crystal	symmetry	functional	ρ [g/cc]	decomposition energy (negative if stable) [meV atom⁻¹]	cohesive energy [eV atom⁻¹]
CsGa3Te4	Pbam	r2SCAN+rVV10	5.13	23	3.12